First-principles data

Calculations on tetragonal Au3 Pd1 Ti8 (P4/mmm, no. 123) with r²SCAN yield a density of states at the Fermi energy of 0.53 per eV per atom.